compound  space group  method  remark  MgCd2Zn3O6–MgCd2Hg3O6 mixing energy (Cm endmembers as reference) [meV/atom]
MgCd2ZnHg2O6  Cm  r2SCAN meta-GGA  doubtful: it includes the strain energy of another functional's geometry  7.820
MgCd2Zn2HgO6  Cm, No. 8  PBE+D4  doubtful: it includes the strain energy of another functional's geometry  1.675